Simulation summary

Ge(100)-(2×1), with one Br on each dimer atom, etch step (*Ge)2GeBr2 → the surface without it + GeBr2(g) (GeBr2 leaving; once the site has reacted with 1 Br2), 1.28 nm² cell by transition-state theory on r2SCAN+rVV10 (remark: this method missed its lab check on barriers; a lower path may exist; includes the strain of a crowded layer; one ligand starts as a bridge to another atom; other bonds change too) => log10 of the barrier-crossing rate constant in s⁻¹ at 25 °C 1.7, log10 of the barrier-crossing rate constant in s⁻¹ at 250 °C 6.5, log10 of the barrier-crossing rate constant in s⁻¹ at 600 °C 9.1
β-Si3N4(0001) with NH2 and NH coverages of 6.0 and 6.0 nm⁻², etch step (*N)2(*NH)ZrF + HF(g) + H2O(g) → (*N)2ZrF2···*NH2 + H2O(g) (HF adding across the Zr-N back bond (to *NH), with H2O as the proton's relay; Zr in place of the reacting Si atom; the site also has a dative bond to *NH), periodic slab with a lateral area of 1.50 nm² by transition-state theory on HSE06-D3(BJ)//r2SCAN+rVV10 with a ωB97M-V cluster correction (remark: r2SCAN+rVV10 missed its lab check on barriers; a proton is already shared or passed in the adsorbed state) => log10(k/s⁻¹) for barrier crossing from the adsorbed state at 25 °C 3.9, log10(k/s⁻¹) for barrier crossing from the adsorbed state at 250 °C 7.4, log10(k/s⁻¹) for barrier crossing from the adsorbed state at 600 °C 9.3
clean Si(111)-2×2 with adatoms, reaction Al(CH3)3(g) → Al(CH3)2* + CH3* (dissociative adsorption; Al(CH3)2 goes to the Si rest atom and CH3 to the Si adatom) at an adatom and the nearest rest atom (bare Si and bare Si), 1.54 nm² cell by transition-state theory on HSE06-D3(BJ)//r2SCAN+rVV10 (remark: r2SCAN+rVV10 missed its lab check on barriers) => log10(k/s⁻¹) from the adsorbed state at 400 °C 11.3, log10(k/s⁻¹) from the adsorbed state at 600 °C 11.6, log10(k/s⁻¹) from the adsorbed state at 800 °C 11.8, log10(k/s⁻¹) from the adsorbed state at 1000 °C 11.9
α-cristobalite SiO2(101) with 4.9 Si-CH3 per nm², etch step (*O)3Si(CH3) + HF(g) + NH3(g) → (*O)3SiF + CH4(g) + NH3(g) (HF replacing CH3, with NH3 as the proton's relay), 1.63 nm² cell by transition-state theory on r2SCAN+rVV10 (remark: this method missed its lab check on barriers) => log10(k/s⁻¹) for barrier crossing from the adsorbed state at 25 °C -13.0, log10(k/s⁻¹) for barrier crossing from the adsorbed state at 250 °C -2.3, log10(k/s⁻¹) for barrier crossing from the adsorbed state at 600 °C 3.4
hydroxylated monoclinic ZrO2(-111), with 4.5 bridging OH per nm², reaction O-Zr(C5H5)(NMe2)2* → O-ZrH(C5H5)(NMe2)* + MeN=CH2 (β-hydride elimination; following O-H* + ZrCp(NMe2)3 → O-Zr(C5H5)(NMe2)2* + HNMe2; the grafted Zr is bonded to two O of the surface), 1.33 nm² cell by transition-state theory on r2SCAN+rVV10 (remark: not checked against measurements; a lower path may exist; the saddle may be that of another motion) => log10(k/s⁻¹) at 100 °C -15.9, log10(k/s⁻¹) at 200 °C -9.6, log10(k/s⁻¹) at 300 °C -5.6, log10(k/s⁻¹) at 400 °C -2.7
hydroxylated (110) face of rutile SnO2 with 4.7 terminal OH and 4.7 bridging OH per nm², reaction O-H* + In(acac)3 → O-In(acac)2* + Hacac (first ligand exchange), 1.29 nm² slab cell by transition-state theory on HSE06-D3(BJ)//r2SCAN+rVV10 (remark: r2SCAN+rVV10 missed its lab check on barriers; crowded by its periodic images; sensitive to the slab's thickness; the products lie above the transition state; the saddle may be that of another motion) => log10(k/s⁻¹) from the adsorbed state at 100 °C 10.1, log10(k/s⁻¹) from the adsorbed state at 200 °C 10.7, log10(k/s⁻¹) from the adsorbed state at 300 °C 11.1, log10(k/s⁻¹) from the adsorbed state at 400 °C 11.4
clean Ge(001)-(2×1), reaction AsH2C(CH3)3(g) → AsHC(CH3)3* + H* (dissociative adsorption; AsHC(CH3)3 goes to the Ge atom and H to the Sn atom) at neighbouring atoms of two dimers in one row (bare Ge and bare Sn), 2.56 nm² slab cell by transition-state theory on r2SCAN+rVV10 (remark: this method missed its lab check on barriers) => log10(k/s⁻¹) from the adsorbed state at 300 °C 6.9, log10(k/s⁻¹) from the adsorbed state at 400 °C 7.7, log10(k/s⁻¹) from the adsorbed state at 500 °C 8.4
otherwise clean Si0.5Ge0.5(001)(2×1) of an unrelaxed epilayer lattice-locked to silicon, −2.0% biaxial strain, reaction SiH2* → SiH* + H* (decomposition of an adsorbed fragment; the group's H moves to a surface Si atom that is two bonds from its site) bridging the two atoms of one dimer (Si and Si), 2.36 nm² slab cell by transition-state theory on RPBE//r2SCAN+rVV10 (remark: r2SCAN+rVV10 missed its lab check on barriers; one random arrangement of the alloy; the path was followed in a higher electronic state) => log10(k/s⁻¹) at 400 °C 5.9, log10(k/s⁻¹) at 600 °C 7.5, log10(k/s⁻¹) at 800 °C 8.5